PBEsol predicts that MnAgIn2Se3S [Cm] has a density of 5.255 g/cm³, a mean distance to the nearest neighbour of 2.458 Å, a lattice constant a of 8.455 Å, a lattice constant b of 8.543 Å, a lattice constant c of 7.146 Å and a β of the conventional cell of 125.9 °.
r2SCAN gives LaScZnIn [P4_2/mmc] a density of 5.976 g/cm³, a mean distance to the nearest neighbour of 3.203 Å, a lattice constant a of 5.203 Å, a lattice constant c of 7.473 Å and a mean distance from La to its 8 nearest neighbours of 3.203 Å.
r2SCAN predicts that Mo5WFe2S8 [P1] has a density of 6.295 g/cm³, a mean distance to the nearest neighbour of 2.408 Å, a lattice constant a of 6.477 Å, a lattice constant b of 6.528 Å, a lattice constant c of 6.539 Å and a mean distance from Mo to its 9 nearest neighbours of 2.572 Å.
r2SCAN gives Nb5Co5RuPt [Imm2] a density of 10.07 g/cm³, a mean distance to the nearest neighbour of 2.578 Å, a lattice constant a of 4.314 Å, a lattice constant b of 12.73 Å, a lattice constant c of 6.338 Å and a mean distance from Ru to its 13 nearest neighbours of 2.807 Å.
r2SCAN gives SrCa5V4O14 [Amm2] a density of 4.305 g/cm³, a mean distance to the nearest neighbour of 2.027 Å, a lattice constant a of 5.308 Å, a lattice constant b of 5.308 Å, a lattice constant c of 19.60 Å and a mean distance from Sr to its 9 nearest neighbours of 2.601 Å.
r2SCAN gives Pd3Ni3Ag2AuIn6 [R3] a density of 9.801 g/cm³, a mean distance to the nearest neighbour of 2.648 Å, a lattice constant a of 7.567 Å, a lattice constant c of 16.37 Å, a mean distance from Au to its 11 nearest neighbours of 2.871 Å and a mean distance from Ag to its 11 nearest neighbours of 2.875 Å.
r2SCAN gives Co8Mn3AlGa4 [Pm-3m] a density of 8.487 g/cm³, a mean distance to the nearest neighbour of 2.460 Å, a lattice constant a of 5.691 Å, a mean distance from Mn to its 8 nearest neighbours of 2.468 Å and a mean distance from Al to its 8 nearest neighbours of 2.455 Å.
r2SCAN predicts that Ag2SbAsSe2 [Pmn21] has a density of 5.736 g/cm³, a mean distance to the nearest neighbour of 2.519 Å, a lattice constant a of 4.179 Å, a lattice constant b of 12.60 Å, a lattice constant c of 6.273 Å and a mean distance from Sb to its 4 nearest neighbours of 2.691 Å.